At the evGW0@r2SCAN level, AlGa₄InSb₆ [#3] shows a theoretical widest DOS gap near the Fermi level E_F of 1.008 eV and a theoretical E_LUMO − E_HOMO of 1.008 eV.

According to LDA, Pb replacing Na (PbNa) (site 2 of 2) in LiNa₃I₄ [#65] (sublattice concentration 1/12) has a theoretical widest DOS gap near the Fermi level E_F of 2.966 eV and a theoretical E_LUMO − E_HOMO of 0.302 eV.